crystal & case & functional & remark & result \\
\hline
amorphous InGaZnO4 & O atom (bonded to 2 In, 1 Ga and 1 Zn; 3.21 Å from the defect) at an O vacancy (charge 0; the missing O was bonded to 1 Ga and 3 Zn; nearest metals Zn at 1.7 Å, Zn at 1.8 Å, Ga at 1.8 Å, Zn at 2.6 Å and In at 3.4 Å) & LAK on r2SCAN geometries & such values missed their lab check; a learned potential made the glass & ¹⁷O NMR quadrupolar coupling parameter C_Q -2.79 MHz \\
α-cristobalite SiO2(101) with 4.9 Si-H per nm² & etch step (*O)3SiH + H2O(g) → (*O)3Si(OH) + H2(g) (H2O replacing H), periodic slab with a lateral area of 1.63 nm² & HSE06-D3(BJ)//r2SCAN+rVV10 with a ωB97M-V cluster correction & r2SCAN+rVV10 missed its lab check on barriers & activation energy from the adsorbed state 1.69 eV; ΔE‡ measured from the separated reactants 1.50 eV; activation energy of the reverse reaction starting from the adsorbed products 2.58 eV; overall activation barrier including desorption (largest uphill energy difference from any state to a later one) 1.69 eV \\